DFT results

compound, case, functional, remark, ΔE_f for charge 0 relative to the neutral site as built [eV]
regular Si atom (as a self-trapping site) near the interface of SiO2 on the polar faces of 4H-SiC (model 3), "1.9 Å into the amorphous SiO2 from interface 2, the C face, (000-1), of 4H-SiC against SiO2, at a site bonded to 4 O, Fermi level at the VBM of 4H-SiC", HSE06 hybrid DFT, one site in one model; not checked against measurements, 0.00